DFT results

1. interstitial Si near the interface of SiO2 on Si3N4, 1.8 Å into the amorphous SiO2 from interface 1, bonded to 1 N + 2 O + 1 Si at charge +2, bonded to 2 O + 2 Si at charge 0: DFT-HSE06 (remark: one site in one model; a metastable level; includes a wider rearrangement of the stack; the defect moves or rebonds away from this site; not converged with the cell's size; this method missed its lab check) Fermi level above the amorphous Si₃N₄ VBM at which charge states +2 and +1 have equal formation energy 1.96 eV, Ec − E(+2/+1), amorphous Si₃N₄ 2.48 eV, Fermi level above the amorphous SiO₂ VBM at which charge states +2 and +1 have equal formation energy 4.37 eV, Ec − E(+2/+1), amorphous SiO₂ 3.10 eV
2. a Ga vacancy near the interface of Si3N4 on the polar faces of Al0.25Ga0.75N, 5.8 Å into the Al0.25Ga0.75N from interface 1, the metal face, (0001), of Al0.25Ga0.75N against Si3N4, at a site bonded to 4 N: DFT-HSE06 (remark: one site in one model; this method missed its lab check) Fermi level above the amorphous Si₃N₄ VBM at which charge states -1 and -2 have equal formation energy 1.21 eV, Ec − E(-1/-2), amorphous Si₃N₄ 3.23 eV, E(-2/-3) − EV, with EV of Al₀.₂₅Ga₀.₇₅N 2.42 eV, trap depth below the Al₀.₂₅Ga₀.₇₅N conduction band edge, -2/-3 transition 1.30 eV, Fermi level above the amorphous Si₃N₄ VBM at which charge states -2 and -3 have equal formation energy 1.59 eV, Ec − E(-2/-3), amorphous Si₃N₄ 2.85 eV